Calculated properties

In4Cs2O7 (space group P-31m, no. 162) / r²SCAN / Cs 5p PDOS per atom integrated over occupied states: 5.9 / centre of gravity of the occupied Cs 5p states with respect to the top of the valence band: -6.92 eV / In 5s PDOS per atom integrated over occupied states: 0.6 / centre of gravity of the occupied In 5s states with respect to the top of the valence band: -4.16 eV / In 5p PDOS per atom integrated over occupied states: 0.8 / centre of gravity of the occupied In 5p states with respect to the top of the valence band: -2.40 eV
SnSb3Te6 (space group Cm, no. 8) / r2SCAN+rVV10 / Sn 5s PDOS per atom integrated over occupied states: 1.7 / centroid of the occupied Sn 5s PDOS (EF = 0): -6.56 eV / Sn 5p PDOS per atom integrated over occupied states: 2.1 / Sb 5s PDOS per atom integrated over occupied states: 1.9 / centroid of the occupied Sb 5s PDOS (EF = 0): -8.97 eV / Sb 5p PDOS per atom integrated over occupied states: 2.8